ordered CoSn0.5Ge0.5 (space group P2_1/c), (001) face, 8.1 Å film by HSE06 -> density of states within about 0.2 eV of the Fermi energy 0.520 states/eV per atom
NiBaGe, (001) thin film, about 8 Å thick (on the ordered crystal's own axes), with Sn for the outermost Ge by WC -> density of states within about 0.2 eV of the Fermi energy 0.875 states/eV per atom
Al4Ni2RhIr (space group P4/mmm), (110) face, 6.2 Å film by HSE06 (remark: doubtful) -> density of states within about 0.2 eV of the Fermi energy 0.347 states/eV per atom
WTa2 (space group Cmcm) by HISS -> density of states within about 0.2 eV of the Fermi energy 0.652 states/eV per atom